Relaxed structures from a DFT study of Pt on Cd's site in Mg3CdTe4 (P-43m)

They can include metastable forms and reference structures, such as a clean host or a free molecule. Learned potentials proposed many of the starting structures, and made any amorphous part.

A periodic cell (Cd5Mg18PtTe24, charge +3, net moment 1 μB), relaxed in HSE06:
48
Lattice="6.4584 -6.4584 6.4584 6.4584 -6.4584 -6.4584 6.4584 12.9167 0" pbc="T T T"
Te 8.05 -5.058 -5.066
Te 11.309 5.066 -5.057
Te 11.266 -1.665 -4.835
Te 8.101 1.667 -4.835
Mg 6.42 -3.251 -3.293
Mg 9.684 0.002 -3.266
Mg 12.946 3.251 -3.293
Mg 9.785 -6.596 -3.209
Mg 9.581 6.601 -3.203
Te 4.853 -4.829 -1.664
Te 11.229 -4.832 -1.669
Te 8.125 -1.724 -1.726
Te 11.25 1.721 -1.724
Te 8.14 4.83 -1.668
Te 14.523 4.825 -1.671
Te 14.427 -1.584 -1.612
Te 4.948 1.582 -1.605
Te 1.641 -1.466 -1.374
Te 17.728 1.476 -1.368
Mg 16.02 -3.261 -0.143
Mg 3.351 3.265 -0.148
Cd 12.897 -6.397 -0.015
Mg 9.681 -3.24 0.014
Cd 6.586 -0.094 0.004
Cd 12.792 0.086 0
Mg 9.691 3.239 0.013
Cd 6.479 6.396 -0.009
Cd 12.918 6.453 0.019
Mg 3.375 -3.321 0.12
Mg 15.999 3.323 0.127
Te 11.272 -8.077 1.632
Te 11.257 -1.622 1.632
Te 8.115 1.625 1.634
Te 8.101 8.085 1.632
Te 8.095 -4.865 1.661
Te 4.943 -1.723 1.696
Te 14.423 1.723 1.695
Te 11.275 4.866 1.662
Mg 9.784 -6.359 3.228
Mg 12.924 -3.191 3.204
Mg 9.687 0.002 3.234
Mg 6.442 3.193 3.203
Mg 9.593 6.367 3.23
Mg 6.566 -3.306 3.33
Mg 12.801 3.303 3.329
Te 8.082 -1.619 4.872
Te 11.29 1.619 4.88
Pt 12.911 6.455 6.414

A periodic cell (Cd5Mg18PtTe24, charge +2, net moment 2 μB), relaxed in HSE06:
48
Lattice="6.4584 -6.4584 6.4584 6.4584 -6.4584 -6.4584 6.4584 12.9167 0" pbc="T T T"
Pt 6.455 -6.455 -6.43
Te 8.033 -4.89 -5.084
Te 11.33 4.899 -5.087
Te 11.296 -1.63 -4.829
Te 8.075 1.633 -4.829
Mg 9.706 -6.527 -3.297
Mg 6.418 -3.22 -3.293
Mg 12.95 3.223 -3.296
Mg 9.666 6.532 -3.297
Mg 9.686 0.002 -3.248
Te 4.846 -4.839 -1.686
Te 11.214 -4.842 -1.694
Te 8.115 -1.709 -1.698
Te 11.26 1.709 -1.698
Te 8.16 4.841 -1.696
Te 14.526 4.839 -1.691
Te 14.464 -1.609 -1.61
Te 4.909 1.607 -1.605
Te 1.562 -1.564 -1.35
Te 17.802 1.568 -1.346
Mg 16.028 -3.319 -0.129
Mg 3.345 3.319 -0.128
Cd 12.852 -6.418 -0.007
Mg 9.679 -3.26 0.012
Cd 6.548 -0.07 -0.001
Cd 12.827 0.064 -0.004
Mg 9.694 3.259 0.011
Cd 6.524 6.415 -0.007
Cd 12.916 6.456 0.006
Mg 3.34 -3.334 0.098
Mg 16.029 3.337 0.103
Te 11.264 -1.636 1.619
Te 8.107 1.637 1.619
Te 11.22 -8.037 1.681
Te 8.079 -4.86 1.672
Te 4.904 -1.706 1.674
Te 14.464 1.706 1.673
Te 11.291 4.86 1.671
Te 8.151 8.043 1.68
Mg 12.924 -3.203 3.212
Mg 9.685 0 3.205
Mg 6.445 3.203 3.21
Mg 9.679 -6.389 3.325
Mg 6.541 -3.263 3.315
Mg 12.827 3.26 3.314
Mg 9.693 6.392 3.322
Te 8.076 -1.584 4.856
Te 11.296 1.582 4.858

A periodic cell (Cd5Mg18PtTe24), relaxed in HSE06:
48
Lattice="6.4584 -6.4584 6.4584 6.4584 -6.4584 -6.4584 6.4584 12.9167 0" pbc="T T T"
Te 8.095 -4.814 -5.191
Te 11.293 4.842 -5.206
Te 8.037 1.589 -4.829
Mg 9.622 -6.445 -3.443
Mg 6.484 -3.275 -3.43
Mg 12.902 3.303 -3.44
Mg 9.77 6.472 -3.449
Mg 9.693 0.013 -3.223
Te 8.037 -8.033 -1.762
Te 4.893 -4.865 -1.756
Te 11.183 -4.852 -1.719
Te 8.096 -1.717 -1.709
Te 11.297 1.741 -1.716
Te 8.214 4.872 -1.724
Te 14.488 -1.645 -1.619
Te 4.907 1.661 -1.609
Te 11.267 -11.251 -1.259
Te 1.666 -1.646 -1.26
Mg 16.049 -3.349 -0.082
Mg 3.348 3.369 -0.071
Cd 12.802 -6.455 -0.018
Cd 6.471 -6.448 0.002
Mg 9.647 -3.284 0.016
Cd 6.514 -0.067 -0.014
Cd 12.877 0.08 -0.028
Mg 9.748 3.305 0.013
Cd 6.603 6.471 -0.015
Mg 3.406 -3.363 0.056
Mg 15.982 3.382 0.053
Te 11.279 -1.643 1.584
Te 8.117 1.664 1.584
Te 4.899 4.897 1.632
Te 11.172 -8.022 1.706
Te 8.073 -4.857 1.733
Te 4.923 -1.707 1.694
Te 14.463 1.725 1.684
Te 11.324 4.874 1.73
Te 8.219 8.045 1.714
Mg 12.952 -3.19 3.214
Mg 9.698 0.009 3.169
Mg 6.439 3.207 3.209
Mg 9.626 -6.448 3.447
Mg 6.46 -3.305 3.425
Mg 12.935 3.319 3.425
Mg 9.773 6.464 3.444
Te 8.092 -1.558 4.829
Te 11.305 1.569 4.83
Pt 6.47 -6.442 6.416

A periodic cell (Cd5Mg18PtTe24, charge +1, net moment 1 μB), relaxed in HSE06:
48
Lattice="6.4584 -6.4584 6.4584 6.4584 -6.4584 -6.4584 6.4584 12.9167 0" pbc="T T T"
Te 7.975 -4.938 -5.154
Te 11.411 4.967 -5.155
Te 8.086 1.65 -4.839
Mg 9.653 -6.481 -3.387
Mg 6.445 -3.259 -3.384
Mg 12.943 3.283 -3.384
Mg 9.737 6.505 -3.384
Mg 9.696 0.01 -3.251
Te 8.048 -8.039 -1.726
Te 4.888 -4.861 -1.723
Te 11.189 -4.84 -1.712
Te 8.105 -1.714 -1.725
Te 11.292 1.73 -1.725
Te 8.204 4.857 -1.714
Te 14.489 -1.629 -1.61
Te 4.907 1.645 -1.603
Te 11.225 -11.222 -1.295
Te 1.712 -1.68 -1.31
Mg 16.108 -3.263 -0.075
Mg 3.285 3.283 -0.075
Cd 6.47 -6.449 0.015
Cd 12.847 -6.4 -0.016
Mg 9.658 -3.261 0.012
Cd 6.542 -0.059 -0.018
Cd 12.861 0.077 -0.022
Mg 9.738 3.28 0.01
Cd 6.555 6.42 -0.011
Mg 9.512 -9.505 0.111
Mg 3.423 -3.391 0.105
Te 11.273 -1.629 1.6
Te 8.122 1.654 1.603
Te 4.847 4.83 1.619
Te 11.215 -8.001 1.688
Te 8.078 -4.845 1.716
Te 4.927 -1.695 1.686
Te 14.462 1.716 1.686
Te 11.316 4.866 1.713
Te 8.179 8.028 1.692
Mg 12.941 -3.188 3.213
Mg 9.696 0.01 3.204
Mg 6.446 3.209 3.212
Mg 9.66 -6.417 3.387
Mg 6.487 -3.278 3.387
Mg 12.898 3.293 3.385
Mg 9.737 6.44 3.388
Te 8.088 -1.571 4.854
Te 11.305 1.586 4.86
Pt 6.472 -6.451 6.186

A periodic cell (Cd5Mg18PtTe24, charge +4), relaxed in DD-RSH-CAM:
48
Lattice="6.4584 -6.4584 6.4584 6.4584 -6.4584 -6.4584 6.4584 12.9167 0" pbc="T T T"
Pt 6.447 -6.446 -6.404
Te 7.996 -4.975 -5.043
Te 11.379 4.976 -5.041
Te 11.269 -1.673 -4.833
Te 8.107 1.665 -4.827
Mg 9.692 -0.001 -3.282
Mg 9.797 -6.582 -3.178
Mg 6.352 -3.152 -3.202
Mg 13.02 3.149 -3.203
Mg 9.583 6.588 -3.179
Te 4.813 -4.806 -1.653
Te 11.229 -4.798 -1.682
Te 8.134 -1.689 -1.722
Te 11.253 1.679 -1.718
Te 8.151 4.791 -1.691
Te 14.57 4.799 -1.662
Te 14.47 -1.595 -1.612
Te 4.908 1.587 -1.609
Te 1.475 -1.419 -1.425
Te 17.871 1.431 -1.44
Mg 16.013 -3.329 -0.174
Mg 3.363 3.326 -0.182
Cd 12.879 -6.367 -0.012
Mg 9.696 -3.204 -0.01
Cd 6.582 -0.06 -0.005
Cd 12.802 0.047 -0.001
Mg 9.682 3.195 -0.016
Cd 6.503 6.357 -0.018
Cd 12.922 6.451 -0.024
Mg 3.317 -3.306 0.126
Mg 16.061 3.302 0.13
Te 11.248 -8.043 1.646
Te 8.083 -4.832 1.599
Te 11.257 -1.633 1.645
Te 8.12 1.63 1.643
Te 11.287 4.829 1.596
Te 8.122 8.047 1.639
Te 4.888 -1.681 1.656
Te 14.48 1.685 1.661
Mg 9.746 -6.291 3.184
Mg 6.611 -3.204 3.211
Mg 12.914 -3.208 3.196
Mg 9.685 -0.004 3.23
Mg 6.458 3.202 3.197
Mg 12.75 3.198 3.213
Mg 9.624 6.291 3.178
Te 8.057 -1.597 4.867
Te 11.312 1.588 4.872

A periodic cell (Cd5Mg18PtTe24, charge +3, net moment 1 μB), relaxed in DD-RSH-CAM:
48
Lattice="6.4584 -6.4584 6.4584 6.4584 -6.4584 -6.4584 6.4584 12.9167 0" pbc="T T T"
Te 8.041 -5.08 -5.06
Te 11.317 5.089 -5.05
Te 11.255 -1.675 -4.834
Te 8.112 1.677 -4.833
Mg 6.408 -3.24 -3.276
Mg 9.685 0.002 -3.27
Mg 12.958 3.239 -3.276
Mg 9.797 -6.611 -3.195
Mg 9.569 6.617 -3.189
Te 4.841 -4.817 -1.658
Te 11.226 -4.829 -1.676
Te 8.129 -1.725 -1.734
Te 11.245 1.722 -1.731
Te 8.144 4.827 -1.675
Te 14.534 4.813 -1.665
Te 14.424 -1.594 -1.616
Te 4.951 1.592 -1.61
Te 1.651 -1.457 -1.374
Te 17.72 1.468 -1.368
Mg 16.019 -3.264 -0.152
Mg 3.353 3.268 -0.157
Cd 12.903 -6.389 -0.012
Mg 9.685 -3.235 0.005
Cd 6.59 -0.089 0.003
Cd 12.787 0.082 0
Mg 9.687 3.234 0.005
Cd 6.473 6.387 -0.008
Cd 12.918 6.454 0.013
Mg 3.37 -3.323 0.139
Mg 16.003 3.324 0.145
Te 11.272 -8.073 1.64
Te 11.252 -1.628 1.635
Te 8.12 1.63 1.636
Te 8.101 8.081 1.64
Te 8.102 -4.857 1.653
Te 4.945 -1.73 1.702
Te 14.422 1.73 1.702
Te 11.268 4.859 1.654
Mg 9.794 -6.338 3.218
Mg 12.929 -3.191 3.198
Mg 9.687 0.002 3.232
Mg 6.438 3.192 3.197
Mg 9.583 6.345 3.221
Mg 6.581 -3.298 3.32
Mg 12.787 3.296 3.319
Te 8.085 -1.621 4.87
Te 11.287 1.621 4.877
Pt 12.911 6.455 6.405

A periodic cell (Cd5Mg18PtTe24, charge +2), relaxed in DD-RSH-CAM with forces of up to 0.14 eV/Å left:
48
Lattice="6.4584 -6.4584 6.4584 6.4584 -6.4584 -6.4584 6.4584 12.9167 0" pbc="T T T"
Te 8.006 -5.152 -5.107
Te 11.343 5.166 -5.094
Te 11.246 -1.686 -4.843
Te 8.119 1.688 -4.843
Mg 6.434 -3.317 -3.361
Mg 12.927 3.32 -3.362
Mg 9.756 -6.596 -3.261
Mg 9.682 0.002 -3.263
Mg 9.601 6.605 -3.251
Te 8.109 -1.751 -1.753
Te 11.262 1.749 -1.751
Te 4.866 -4.843 -1.678
Te 11.208 -4.847 -1.683
Te 8.158 4.846 -1.678
Te 14.51 4.836 -1.682
Te 14.424 -1.599 -1.623
Te 4.952 1.597 -1.614
Te 1.766 -1.535 -1.314
Te 17.621 1.533 -1.29
Mg 16.068 -3.194 -0.11
Mg 3.303 3.199 -0.115
Cd 6.462 -6.464 0.031
Cd 12.901 -6.404 -0.014
Mg 9.666 -3.25 0.015
Cd 6.568 -0.111 0.002
Cd 12.807 0.102 -0.007
Mg 9.706 3.25 0.016
Cd 6.475 6.405 -0.004
Mg 3.418 -3.347 0.125
Mg 15.957 3.343 0.132
Te 11.264 -8.083 1.638
Te 11.254 -1.622 1.625
Te 8.118 1.624 1.627
Te 8.11 8.092 1.643
Te 8.1 -4.87 1.701
Te 4.967 -1.758 1.732
Te 14.395 1.758 1.728
Te 11.269 4.874 1.702
Mg 12.936 -3.186 3.206
Mg 9.69 0.004 3.244
Mg 6.431 3.187 3.203
Mg 9.781 -6.399 3.27
Mg 9.602 6.411 3.279
Mg 6.527 -3.359 3.406
Mg 12.842 3.359 3.403
Te 8.097 -1.637 4.873
Te 11.279 1.642 4.883
Pt 12.918 6.442 6.228

A periodic cell (Cd5Mg18PtTe24, charge +1, net moment 3 μB), relaxed in DD-RSH-CAM:
48
Lattice="6.4584 -6.4584 6.4584 6.4584 -6.4584 -6.4584 6.4584 12.9167 0" pbc="T T T"
Pt 6.454 -6.454 -6.444
Te 7.996 -4.93 -4.926
Te 11.375 4.933 -4.926
Te 11.269 -1.66 -4.833
Te 8.101 1.661 -4.832
Mg 9.686 0.002 -3.258
Mg 9.682 -6.508 -3.249
Mg 6.424 -3.242 -3.249
Mg 12.944 3.243 -3.248
Mg 9.69 6.512 -3.249
Te 11.241 -4.829 -1.671
Te 8.111 -1.677 -1.686
Te 11.263 1.675 -1.683
Te 8.132 4.827 -1.675
Te 4.806 -4.801 -1.629
Te 14.522 -1.624 -1.626
Te 4.852 1.623 -1.623
Te 14.566 4.802 -1.633
Te 1.527 -1.524 -1.515
Te 17.839 1.529 -1.518
Mg 9.693 -9.692 0.036
Cd 6.458 -6.46 0.001
Cd 12.89 -6.431 -0.003
Mg 9.689 -3.234 -0.002
Mg 16.138 -3.216 -0.034
Cd 6.503 -0.041 -0.009
Cd 12.871 0.035 -0.007
Mg 3.235 3.216 -0.034
Mg 9.682 3.233 -0.003
Cd 6.485 6.428 -0.004
Mg 9.679 9.694 0.036
Te 8.098 -4.827 1.639
Te 11.266 -1.63 1.637
Te 8.103 1.632 1.637
Te 11.271 4.829 1.638
Te 11.255 -8.077 1.661
Te 4.846 -1.672 1.655
Te 14.522 1.674 1.656
Te 8.114 8.082 1.659
Mg 12.915 -3.216 3.221
Mg 9.685 0.002 3.238
Mg 6.453 3.217 3.221
Mg 9.677 -6.42 3.262
Mg 6.499 -3.252 3.259
Mg 12.87 3.254 3.26
Mg 9.693 6.425 3.259
Te 8.086 -1.63 4.844
Te 11.287 1.629 4.845

A periodic cell (Cd5Mg18PtTe24, net moment 2 μB), relaxed in DD-RSH-CAM:
48
Lattice="6.4584 -6.4584 6.4584 6.4584 -6.4584 -6.4584 6.4584 12.9167 0" pbc="T T T"
Te 7.943 -4.986 -5
Te 11.421 4.991 -4.999
Te 11.263 -1.663 -4.835
Te 8.105 1.666 -4.835
Mg 9.636 -6.481 -3.312
Mg 6.45 -3.288 -3.317
Mg 12.918 3.292 -3.318
Mg 9.731 6.485 -3.31
Mg 9.685 0.003 -3.245
Te 4.846 -4.84 -1.652
Te 11.22 -4.839 -1.678
Te 8.095 -1.692 -1.693
Te 11.277 1.695 -1.692
Te 8.15 4.839 -1.678
Te 14.528 4.839 -1.654
Te 14.517 -1.641 -1.618
Te 4.855 1.641 -1.614
Te 1.693 -1.674 -1.472
Te 17.686 1.667 -1.459
Cd 6.459 -6.46 0.022
Cd 12.889 -6.43 -0.011
Mg 9.664 -3.252 0.013
Mg 16.176 -3.178 0.006
Cd 6.488 -0.05 -0.013
Cd 12.884 0.046 -0.016
Mg 3.193 3.18 0.006
Mg 9.707 3.254 0.014
Cd 6.484 6.429 -0.008
Mg 3.309 -3.309 0.071
Mg 16.064 3.307 0.072
Te 11.267 -1.63 1.624
Te 8.103 1.633 1.625
Te 11.261 -8.052 1.668
Te 8.084 -4.837 1.696
Te 4.872 -1.674 1.678
Te 14.496 1.674 1.675
Te 11.285 4.841 1.696
Te 8.111 8.056 1.67
Mg 12.923 -3.212 3.226
Mg 9.686 0.003 3.238
Mg 6.444 3.213 3.225
Mg 9.673 -6.463 3.318
Mg 6.449 -3.272 3.334
Mg 12.919 3.271 3.331
Mg 9.701 6.469 3.322
Te 8.097 -1.626 4.851
Te 11.275 1.627 4.855
Pt 12.92 6.452 6.2

A periodic cell (Cd5Mg18PtTe24, charge -1, net moment 1 μB), relaxed in DD-RSH-CAM:
48
Lattice="6.4584 -6.4584 6.4584 6.4584 -6.4584 -6.4584 6.4584 12.9167 0" pbc="T T T"
Te 8.056 -4.839 -5.015
Te 11.305 4.851 -4.985
Te 11.307 -1.596 -4.81
Te 8.061 1.613 -4.818
Mg 9.614 -6.422 -3.358
Mg 6.487 -3.28 -3.347
Mg 12.884 3.292 -3.333
Mg 9.753 6.439 -3.336
Mg 12.908 -3.229 -3.223
Mg 9.683 0.013 -3.208
Mg 6.479 3.251 -3.218
Te 8.073 -8.064 -1.686
Te 4.858 -4.84 -1.68
Te 11.228 -4.832 -1.675
Te 8.088 -1.674 -1.662
Te 11.288 1.683 -1.652
Te 8.147 4.85 -1.653
Te 14.538 -1.646 -1.62
Te 4.858 1.663 -1.614
Te 11.314 -11.284 -1.429
Te 1.646 -1.613 -1.441
Mg 9.642 -9.64 0.001
Cd 12.852 -6.468 -0.01
Cd 6.472 -6.449 0.009
Mg 3.29 -3.267 0.007
Mg 9.666 -3.252 0.017
Mg 16.132 -3.254 0.018
Cd 6.467 -0.034 0.005
Cd 12.927 0.044 0.001
Mg 3.25 3.271 0.011
Mg 9.726 3.276 0.029
Cd 6.53 6.485 0.021
Te 11.283 -1.633 1.624
Te 8.107 1.653 1.627
Te 11.226 -8.059 1.677
Te 8.09 -4.826 1.7
Te 4.864 -1.667 1.678
Te 14.524 1.684 1.675
Te 11.309 4.851 1.706
Te 8.163 8.081 1.696
Mg 9.706 0.019 3.224
Mg 9.642 -6.477 3.36
Mg 6.43 -3.278 3.354
Mg 12.972 3.303 3.358
Mg 9.764 6.503 3.371
Te 8.107 -1.595 4.827
Te 11.296 1.624 4.841
Pt 12.92 6.446 6.44

A periodic cell (Cd5Mg18PtTe24, charge -2), relaxed in DD-RSH-CAM with forces of up to 0.12 eV/Å left:
48
Lattice="6.4584 -6.4584 6.4584 6.4584 -6.4584 -6.4584 6.4584 12.9167 0" pbc="T T T"
Pt 5.756 -5.554 -5.646
Te 8.22 -4.941 -4.91
Te 11.421 4.911 -4.87
Te 8.143 1.679 -4.837
Mg 6.197 -3.642 -3.657
Mg 9.886 6.577 -3.391
Mg 9.668 -6.515 -3.196
Mg 9.651 -0.049 -3.224
Mg 12.949 3.315 -3.219
Te 7.984 -1.765 -1.816
Te 11.305 -4.809 -1.66
Te 14.567 -1.631 -1.652
Te 11.272 1.638 -1.676
Te 4.858 1.682 -1.669
Te 8.16 4.908 -1.726
Te 8.207 -8.201 -1.526
Te 4.812 -4.808 -1.544
Mg 9.624 -3.201 -0.096
Mg 3.161 -3.11 -0.057
Cd 6.493 -0.071 -0.121
Mg 9.694 3.283 -0.058
Cd 6.528 6.506 -0.051
Cd 6.528 -6.495 -0.015
Cd 12.937 -6.424 0.008
Mg 16.236 -3.124 0.045
Cd 12.918 0.023 -0.021
Mg 3.238 3.225 0.013
Mg 9.956 -9.92 0.138
Te 8.124 -4.796 1.626
Te 4.861 -1.621 1.622
Te 11.252 -1.634 1.587
Te 8.101 1.634 1.555
Te 11.277 4.828 1.631
Te 4.868 4.865 1.598
Te 8.119 8.132 1.644
Te 11.252 -7.99 1.659
Te 14.501 1.661 1.664
Mg 6.458 -3.228 3.238
Mg 12.95 -3.18 3.209
Mg 9.703 0.041 3.203
Mg 6.477 3.229 3.182
Mg 9.606 -6.483 3.325
Mg 12.992 3.347 3.303
Mg 9.732 6.517 3.255
Te 4.956 -4.891 4.82
Te 8.121 -1.603 4.816
Te 11.284 1.678 4.805
Te 7.98 -7.951 4.942

A periodic cell (Cd5Mg18PtTe24, charge +2, net moment 2 μB), relaxed in DD-RSH-CAM:
48
Lattice="6.4584 -6.4584 6.4584 6.4584 -6.4584 -6.4584 6.4584 12.9167 0" pbc="T T T"
Pt 6.454 -6.455 -6.431
Te 8.023 -4.899 -5.088
Te 11.34 4.908 -5.09
Te 11.288 -1.638 -4.828
Te 8.083 1.641 -4.828
Mg 9.704 -6.529 -3.299
Mg 6.415 -3.222 -3.294
Mg 12.952 3.225 -3.297
Mg 9.667 6.534 -3.299
Mg 9.686 0.002 -3.249
Te 4.838 -4.832 -1.688
Te 11.209 -4.839 -1.7
Te 8.119 -1.715 -1.705
Te 11.257 1.715 -1.705
Te 8.165 4.838 -1.702
Te 14.535 4.831 -1.693
Te 14.468 -1.614 -1.614
Te 4.906 1.613 -1.609
Te 1.555 -1.556 -1.345
Te 17.809 1.56 -1.342
Mg 16.033 -3.314 -0.129
Mg 3.34 3.314 -0.127
Cd 12.853 -6.418 -0.006
Mg 9.678 -3.261 0.011
Cd 6.548 -0.07 -0.001
Cd 12.827 0.064 -0.004
Mg 9.694 3.26 0.01
Cd 6.523 6.415 -0.006
Cd 12.916 6.456 0.004
Mg 3.335 -3.329 0.099
Mg 16.034 3.332 0.104
Te 11.26 -1.64 1.623
Te 8.111 1.642 1.623
Te 11.213 -8.041 1.688
Te 8.083 -4.856 1.676
Te 4.899 -1.713 1.681
Te 14.468 1.713 1.68
Te 11.288 4.857 1.675
Te 8.158 8.047 1.686
Mg 12.924 -3.203 3.211
Mg 9.685 0.001 3.205
Mg 6.445 3.204 3.208
Mg 9.677 -6.386 3.327
Mg 6.543 -3.264 3.317
Mg 12.825 3.262 3.317
Mg 9.694 6.389 3.325
Te 8.081 -1.589 4.852
Te 11.291 1.586 4.854

A periodic cell (Cd5Mg18PtTe24), relaxed in DD-RSH-CAM:
48
Lattice="6.4584 -6.4584 6.4584 6.4584 -6.4584 -6.4584 6.4584 12.9167 0" pbc="T T T"
Te 8.093 -4.81 -5.201
Te 11.294 4.839 -5.208
Te 8.049 1.594 -4.832
Mg 9.622 -6.441 -3.443
Mg 6.486 -3.277 -3.427
Mg 12.901 3.302 -3.434
Mg 9.769 6.466 -3.445
Mg 9.694 0.012 -3.226
Te 8.045 -8.037 -1.759
Te 4.887 -4.86 -1.754
Te 11.187 -4.848 -1.723
Te 8.098 -1.715 -1.712
Te 11.295 1.736 -1.715
Te 8.208 4.868 -1.726
Te 14.488 -1.648 -1.626
Te 4.906 1.665 -1.619
Te 1.661 -1.637 -1.253
Te 11.275 -11.261 -1.246
Mg 16.052 -3.343 -0.086
Mg 3.343 3.362 -0.079
Cd 12.806 -6.454 -0.017
Cd 6.469 -6.449 0.001
Mg 9.647 -3.283 0.013
Cd 6.514 -0.062 -0.015
Cd 12.88 0.076 -0.025
Mg 9.747 3.303 0.011
Cd 6.594 6.469 -0.015
Mg 3.399 -3.354 0.058
Mg 15.991 3.376 0.057
Te 11.273 -1.644 1.588
Te 8.122 1.665 1.59
Te 4.885 4.887 1.629
Te 11.176 -8.027 1.709
Te 8.071 -4.852 1.739
Te 4.921 -1.705 1.695
Te 14.468 1.725 1.688
Te 11.323 4.872 1.738
Te 8.216 8.048 1.711
Mg 12.953 -3.191 3.207
Mg 9.699 0.01 3.174
Mg 6.438 3.209 3.204
Mg 9.627 -6.451 3.443
Mg 6.454 -3.303 3.428
Mg 12.94 3.32 3.425
Mg 9.77 6.47 3.442
Te 8.096 -1.559 4.824
Te 11.303 1.575 4.826
Pt 6.469 -6.448 6.424

A periodic cell (Cd5Mg18PtTe24, charge +1, net moment 1 μB), relaxed in DD-RSH-CAM:
48
Lattice="6.4584 -6.4584 6.4584 6.4584 -6.4584 -6.4584 6.4584 12.9167 0" pbc="T T T"
Te 7.96 -4.956 -5.156
Te 11.426 4.983 -5.157
Te 8.099 1.659 -4.841
Mg 9.654 -6.491 -3.38
Mg 6.438 -3.259 -3.377
Mg 12.951 3.282 -3.378
Mg 9.737 6.514 -3.378
Mg 9.696 0.011 -3.251
Te 8.055 -8.044 -1.72
Te 4.882 -4.855 -1.717
Te 11.188 -4.838 -1.721
Te 8.105 -1.717 -1.729
Te 11.29 1.736 -1.729
Te 8.206 4.856 -1.721
Te 14.491 -1.633 -1.615
Te 4.905 1.65 -1.61
Te 11.227 -11.225 -1.286
Te 1.711 -1.676 -1.299
Mg 16.115 -3.256 -0.08
Mg 3.279 3.275 -0.079
Cd 6.471 -6.45 0.018
Cd 12.85 -6.399 -0.017
Mg 9.656 -3.262 0.01
Cd 6.539 -0.06 -0.019
Cd 12.86 0.075 -0.023
Mg 9.738 3.282 0.01
Cd 6.55 6.417 -0.014
Mg 9.518 -9.508 0.115
Mg 3.417 -3.387 0.109
Te 11.267 -1.631 1.602
Te 8.126 1.653 1.604
Te 4.835 4.822 1.617
Te 11.214 -8.006 1.691
Te 8.075 -4.844 1.726
Te 4.921 -1.699 1.687
Te 14.468 1.719 1.686
Te 11.317 4.866 1.725
Te 8.181 8.032 1.693
Mg 12.942 -3.188 3.208
Mg 9.697 0.011 3.205
Mg 6.446 3.208 3.206
Mg 9.667 -6.419 3.385
Mg 6.484 -3.27 3.387
Mg 12.903 3.287 3.385
Mg 9.729 6.442 3.386
Te 8.092 -1.574 4.851
Te 11.303 1.591 4.856
Pt 6.47 -6.452 6.171

A periodic cell (Cd5Mg18PtTe24, charge -1, atomic moments summing to 0.7 μB), relaxed in r2SCAN+rVV10:
48
Lattice="6.4584 -6.4584 6.4584 6.4584 -6.4584 -6.4584 6.4584 12.9167 0" pbc="T T T"
Te 11.252 -1.674 -4.855
Te 8.132 1.662 -4.854
Te 11.324 5.022 -4.862
Te 8.077 -5.03 -4.844
Mg 6.502 -3.359 -3.289
Mg 12.883 3.34 -3.297
Mg 9.721 -6.495 -3.201
Mg 9.689 -0.008 -3.248
Mg 9.681 6.474 -3.204
Te 8.084 -1.663 -1.681
Te 14.544 -1.622 -1.66
Te 4.851 1.608 -1.656
Te 11.299 1.648 -1.683
Te 4.807 -4.795 -1.6
Te 11.314 -4.839 -1.608
Te 8.076 4.82 -1.619
Te 14.598 4.761 -1.611
Cd 6.483 -6.476 -0.038
Cd 12.96 -6.496 0.005
Mg 9.688 -3.218 -0.015
Mg 3.172 -3.116 -0.046
Mg 16.215 -3.111 0.031
Pt 0.018 0.005 0.006
Cd 6.457 -0.048 -0.001
Cd 12.938 0.037 -0.012
Mg 3.176 3.092 0.03
Mg 16.217 3.086 -0.033
Mg 9.694 3.205 -0.017
Cd 6.427 6.474 -0.001
Te 11.327 -8.169 1.6
Te 8.128 -4.843 1.61
Te 11.29 -1.615 1.623
Te 8.096 1.61 1.633
Te 11.269 4.821 1.603
Te 8.059 8.147 1.596
Te 4.863 -1.688 1.67
Te 14.525 1.661 1.678
Mg 9.731 -6.51 3.185
Mg 12.93 -3.233 3.212
Mg 6.45 3.225 3.22
Mg 9.66 6.485 3.17
Mg 6.436 -3.367 3.28
Mg 9.69 -0.011 3.26
Mg 12.946 3.337 3.276
Te 8.051 -7.913 4.847
Te 8.107 -1.705 4.821
Te 11.273 1.683 4.819
Te 11.33 7.878 4.854
